DFT results

With LAK on r2SCAN geometries, we obtain for an O atom (neighbours Ga at 1.83 Å (which has 4 O), Ga at 1.85 Å (3 O), Zn at 2.09 Å (5 O); 3.67 Å from the defect) at an O vacancy (charge +1; the missing O was bonded to 1 In and 3 Ga; nearest metals Ga at 2.0 Å, Ga at 2.3 Å, Ga at 2.4 Å, In at 2.5 Å and Ga at 3.7 Å) in a-InGaZnO4 (remark: not checked against measurements; a learned potential made the glass; it may ionize in a larger cell; this form is never the stable one in HSE06) an isotropic ¹⁷O hyperfine coupling of -55.2 MHz, a principal ¹⁷O hyperfine value (smallest in size) of -46.4 MHz, a principal ¹⁷O hyperfine value (middle in size) of -46.5 MHz and a principal ¹⁷O hyperfine value (largest in size) of -72.6 MHz.